First-principles data

compound; space group; functional; lowest q = 0 optical phonon frequency ν_opt (minus sign if imaginary) [cm^-1]; basal-plane ρe-ph at 300 K [μΩ-cm]; ρph(300 K) along c [μΩ-cm]; electron-phonon coupling constant λ; conduction-electron mean free path at 300 K [nm]
YCu4Al2; I4/mmm; PBEsol; 114.4; 14.61; 15.11; 0.314; 9.496